Computed values

Crystal  System  Method  Remark  A_iso(¹¹⁵In) [MHz]  Principal ¹¹⁵In hyperfine coupling constant of least magnitude [MHz]  Intermediate-magnitude principal value of the ¹¹⁵In hyperfine tensor [MHz]  A_max(¹¹⁵In) (hyperfine principal value of largest magnitude) [MHz]
amorphous-phase InGaZnO4  In atom (neighbours O at 2.09, 2.12, 2.13 and 2.24 Å; H at 2.12 Å; nearest metal Ga at 3.27 Å; 2.12 Å from the defect) at an O vacancy holding one H (charge 0; as H on metal; the missing O was bonded to 3 In and 1 Zn; nearest metals Zn at 1.8 Å, In at 1.9 Å, In at 2.3 Å, In at 2.3 Å and Ga at 3.5 Å)  LAK on r2SCAN geometries  not checked against measurements; a learned potential made the glass; it may ionize in a larger cell; the isotropic part lacks core polarization; this form is never the stable one in HSE06  319  301  302  354